Simulation summary

## BaLaNi2S6 (barium lanthanum nickel sulfide) in #225
r²SCAN results
mean atomic volume: 19.4 A^3/atom

## ScSbSeTe2, 2D form
optB88-vdW results
remark: doubtful
ionization energy: 6.05 eV